| Crystal | Space group | Theory | Mean distance from Zr to its 12 nearest neighbours [Å] | Mean distance from Ti to its 12 nearest neighbours [Å] |
|---|---|---|---|---|
| YHfZrTi | Cm | PBE | 3.233 | 3.214 |